First-principles data

- plutonium disilicide in P6/mmm: r2SCAN meta-GGA enthalpy of formation -0.61 eV per atom
- MgCuP in Pnma: r2SCAN+rVV10 enthalpy of formation -0.51 eV per atom
- Sn4(C2O4)(PO4)2 in P21/c: r2SCAN meta-GGA enthalpy of formation -1.73 eV per atom
- In2O2(TeO3) in P21/c: r2SCAN meta-GGA enthalpy of formation -1.56 eV per atom
- Ga11Si36BC36N12 in Cm: r2SCAN meta-GGA enthalpy of formation -0.39 eV per atom
- Nb$_7$LaO$_{12}$ in P2$_1$/c: r2SCAN meta-GGA enthalpy of formation -2.80 eV per atom
- K2MgTe2 in Ibam: r2SCAN+rVV10 enthalpy of formation -1.23 eV per atom
- Ir$_8$As$_{23}$N in Pm: r2SCAN meta-GGA enthalpy of formation -0.39 eV per atom
- Nd2HgO4 in C2/m: r2SCAN meta-GGA enthalpy of formation -2.77 eV per atom
- Ru$_2$SrO$_8$ in R-3: r2SCAN meta-GGA enthalpy of formation -1.28 eV per atom
- Al$_2$MgSiN$_4$ in Pc: HSE06 hybrid DFT enthalpy of formation -1.35 eV per atom
- Zn$_2$Ti$_4$N in Fd-3m: r2SCAN meta-GGA enthalpy of formation -0.71 eV per atom
- AgZn2O(BO3) in P21/c: HSE06 hybrid DFT enthalpy of formation -1.58 eV per atom
- Hf$_3$Mg$_5$ in P-6m2: r2SCAN+rVV10 enthalpy of formation 0.03 eV per atom
- Ga$_3$Ti$_4$C$_6$ in P6$_3$/mmc: r2SCAN meta-GGA enthalpy of formation -0.35 eV per atom
- CaFe2O4-type calcium gallate: r2SCAN+rVV10 enthalpy of formation -2.52 eV per atom
- BiTi$_5$ in Cmmm: r2SCAN+rVV10 enthalpy of formation -0.12 eV per atom
- AgGa24B7N32 in P1: r2SCANh enthalpy of formation -0.54 eV per atom
- Cu2TiS4 in Imma: r2SCAN meta-GGA enthalpy of formation -0.76 eV per atom
- LuYO2(O2) in Cm: r2SCAN meta-GGA enthalpy of formation -3.20 eV per atom
- PdSr$_8$Ba$_{23}$O$_{32}$ in P4/mmm: r2SCAN0 enthalpy of formation -2.68 eV per atom
- NiAuBi3 in P21/m: r2SCAN meta-GGA enthalpy of formation 0.02 eV per atom
- silicon nitride imide in Cmc2$_1$: r2SCAN+rVV10 enthalpy of formation -1.14 eV per atom
- ReY$_2$C$_2$ in Pnma: r2SCAN meta-GGA enthalpy of formation -0.55 eV per atom